DFT results

## ZnIr₂Sn₂(101̄1) surface [P3̄m1], 12.4 Å film
SOGGA results
remark: doubtful: it includes the strain energy of another functional's geometry
surface energy: 1.3 J/m2